clean Ru(0001) surface, reaction MoO2Cl2 → MoO2Cl* + Cl* at a full inhibitor layer of bis(dimethylamino)dimethylsilane (bound by SiMe2(NMe2)2 → SiC6H17N2* + ½ H2; 1.9 per nm²), less one molecule per cell,, at a gas pressure of 10 Pa, in a 1.57 nm² simulation cell
functional: transition-state theory on optB88-vdW//r2SCAN+rVV10
remark: not checked against measurements; an upper limit; with estimated vibrations
log10 of the net rate per site in s⁻¹, ignoring competing reactions (250 °C): 4.2
log10 of the net rate per site in s⁻¹, ignoring competing reactions (400 °C): 4.2
log10 of the net rate per site in s⁻¹, ignoring competing reactions (550 °C): 4.1

methylated amorphous SiO2 as a model for SiOCH, with 2.8 Si–CH3 nm⁻² and 1.4 OH nm⁻², reaction [C4H11O3Si]* + Ru(tmm)(CO)3 → [C4H11O3Si]Ru(tmm)(CO)2* + CO (Ru(tmm)(CO)3 = tricarbonyl(trimethylenemethane)ruthenium) at a full inhibitor layer of butyltrihydroxysilane (bound by Si(nBu)(OH)3 → SiC4H11O3* + H*; 2.8 per nm²), less one molecule per cell,, at a gas pressure of 10 Pa, in a 1.45 nm² simulation cell
functional: transition-state theory on HSE06-D3(BJ)//r2SCAN+rVV10
remark: not checked against measurements; an unconfirmed saddle; one patch of a glass that a learned potential made; the slab may have a lower form; with estimated vibrations
log10 of the net rate per site in s⁻¹, ignoring competing reactions (150 °C): -16.2
log10 of the net rate per site in s⁻¹, ignoring competing reactions (250 °C): -13.2
log10 of the net rate per site in s⁻¹, ignoring competing reactions (350 °C): -11.1

a-Al2O3 with a surface OH coverage of 7.2 per nm², reaction Mo(CO)6 → Mo(CO)5* + CO at a full inhibitor layer of ethanol (bound by EtOH + OH* → C2H5O* + H2O; 5.4 per nm²), at a gas pressure of 10 Pa, in a 1.11 nm² simulation cell
functional: transition-state theory on ωB97M-V//r2SCAN+rVV10
remark: not checked against measurements; a higher saddle may lie on the way; a surface atom is drawn up, over an unknown barrier; an unconfirmed saddle; one patch of a glass that a learned potential made; the slab has a lower form; with estimated vibrations
log10 of the net rate per site in s⁻¹, ignoring competing reactions (150 °C): -27.1
log10 of the net rate per site in s⁻¹, ignoring competing reactions (250 °C): -22.0
log10 of the net rate per site in s⁻¹, ignoring competing reactions (350 °C): -18.5

amorphous Si3N4 surface with 4.3 NH2 nm⁻² and 4.3 NH nm⁻², reaction N-H* + Ru(tmm)(CO)3 → N-Ru(CO)3(tmm·H)* (Ru(tmm)(CO)3 = tricarbonyl(trimethylenemethane)ruthenium) at a full inhibitor layer of benzotriazole (bound by benzotriazole + NH2* → C6H4N3* + NH3; 3.4 per nm²), less one molecule per cell,, at a gas pressure of 10 Pa, in a 1.16 nm² simulation cell
functional: transition-state theory on optB88-vdW//r2SCAN+rVV10
remark: not checked against measurements; from a constrained structure, not a true saddle; its edge-sharing tetrahedra may be unusually reactive; one patch of a glass that a learned potential made; the product can fall back, so it assumes a further step that takes 1 s; the slab has a lower form; the true top may be higher; with estimated vibrations
log10 of the net rate per site in s⁻¹, ignoring competing reactions (150 °C): -16.2
log10 of the net rate per site in s⁻¹, ignoring competing reactions (250 °C): -15.7
log10 of the net rate per site in s⁻¹, ignoring competing reactions (350 °C): -15.4

clean W(110) surface, reaction Hf(OiPr)4 → Hf(OiPr)3* + OiPr* (Hf(OiPr)4 = tetraisopropoxohafnium) at a full inhibitor layer of acetylacetone (enol) (bound by Hacac → C5H7O2* + ½ H2; 2.7 per nm²), less one molecule per cell,, at a gas pressure of 10 Pa, in a 1.48 nm² simulation cell
functional: transition-state theory on r2SCAN+rVV10
remark: not checked against measurements; a higher saddle may lie on the way; from a constrained structure, not a true saddle; the product can fall back, so it assumes a further step that takes 1 s; with estimated vibrations
log10 of the net rate per site in s⁻¹, ignoring competing reactions (150 °C): -0.4
log10 of the net rate per site in s⁻¹, ignoring competing reactions (250 °C): -3.9
log10 of the net rate per site in s⁻¹, ignoring competing reactions (350 °C): -6.3

a-HfO2 with a surface OH coverage of 6.7 per nm², reaction O-H* + Hf(MeCp)2Me(OMe) → O-Hf(MeCp)2Me* + MeOH (Hf(MeCp)2Me(OMe) = methoxo(methyl)bis(methylcyclopentadienyl)hafnium) at a full inhibitor layer of (dimethylamino)trimethylsilane (bound by SiMe3(NMe2) + H* → SiC3H9* + C2H7N; 2.5 per nm²), at a gas pressure of 10 Pa, in a 1.19 nm² simulation cell
functional: transition-state theory on rev-vdW-DF2//r2SCAN+rVV10
remark: not checked against measurements; a surface atom is drawn up, over an unknown barrier; an unconfirmed saddle; one patch of a glass that a learned potential made; with estimated vibrations
log10 of the net rate per site in s⁻¹, ignoring competing reactions (150 °C): -24.5
log10 of the net rate per site in s⁻¹, ignoring competing reactions (250 °C): -20.6
log10 of the net rate per site in s⁻¹, ignoring competing reactions (350 °C): -17.9